Calculated properties

Q: What does PET-OMAD-S (machine-learned potential) give for orthorhombic SeSnO₄ (Cmmm)?
A: The lowest optical phonon at the zone centre (negative if imaginary) is -261.3 cm⁻¹.

Q: What does PBE+U give for Pb3Ti2SnO9 (Pm) (+2% biaxial strain in the (001) plane, other dimensions held) (remark: doubtful)?
A: The mean electron effective mass is 1.00 electron masses.

Task: estimate the PET-OMat-S (machine-learned potential) result for Ta2W2MoN5 (C2) (remark: without LO-TO splitting).
Answer: highest zone-center phonon frequency 567 cm⁻¹

Task: estimate the PBE0@PBE result for cubic Li₂Zn₃Te₄ (P4̄3m) (-0.8% biaxial strain in the (111) plane).
Answer: calculated smallest direct gap 3.003 eV

Q: What does PET-OMAD-S (machine-learned potential) give for orthorhombic LiYZnP₂ (Pmmm) (remark: without LO-TO splitting)?
A: The highest zone-center phonon frequency is 457 cm⁻¹.

Q: What does WC give for rhombohedral ordered Cd₀.₅Zn₀.₅Te (R3m)?
A: The calculated smallest direct gap is 0.506 eV.

Task: estimate the HSE06@PBE result for cubic SrZrO3 (Pm-3m).
Answer: calculated band gap 5.17 eV

Q: What does MACE-MPA-0+D3(BJ) (machine-learned potential) give for trigonal Mo₂SSe₂Te (P3m1) (P3m1 order with 23% unlike pairs)?
A: The volume is 20.7 Å³ per atom.

Q: What does PET-OMat-S (machine-learned potential) give for orthorhombic MgMnF₄ (Cmmm)?
A: The shear modulus (Hill average) is 33.72 GPa, the Young's modulus (Hill average) is 89.54 GPa, the Poisson's ratio (Hill average) is 0.328, the longitudinal speed of sound in a polycrystal is 6.206 km/s, the transverse speed of sound in a polycrystal is 3.142 km/s and the elastic Debye temperature is 450.9 K.

Task: estimate the DFT (PBE) result for a sheet of InBr.
Answer: electron affinity 2.65 eV

Q: What does CHGNet 0.3.0 (machine-learned potential) give for rhombohedral TiBiLa₂O₆ (R3)?
A: The shear modulus (Hill average) is 15.39 GPa, the Young's modulus (Hill average) is 43.32 GPa, the elastic constant C11 is 127.7 GPa, the elastic constant C12 is 90.32 GPa, the elastic constant C13 is 55.52 GPa and the elastic constant C33 is 81.83 GPa.

Task: estimate the DFT (PBEsol) result for tetragonal Li₂CrSe₂ (P4̄m2).
Answer: density 3.639 g/cm³, mean distance to the nearest neighbour 2.524 Å, lattice constant a 4.134 Å, lattice constant c 5.975 Å and mean distance from the Cr site to its 4 nearest neighbours 2.505 Å

Q: What does DFT (PBE) give for tetragonal Hf₂Ti₂VN₅ (I4/mmm)?
A: The formation energy is -1.56 eV per atom.

When unstrained Li2PbGeS4 (tetragonal, I-42m) is measured, the band gap is 2.41 eV.
Q: What does PBE+D3 give for tetragonal Li₂PbGeS₄ (I4̄) (-3% biaxial strain in the (001) plane)?
A: The calculated band gap is 1.12 eV.

Q: What does PBE+D3(BJ) give for rhombohedral BaSiN₂ (R3m)?
A: The density is 5.107 g/cm³, the mean distance to the nearest neighbour is 1.935 Å, the lattice constant a is 3.289 Å, the lattice constant c is 20.14 Å and the mean distance from the Ba site to its 3 nearest neighbours is 2.427 Å.

Task: estimate the DFT (PBEsol) result for a sheet of GeO.
Answer: electron affinity 3.05 eV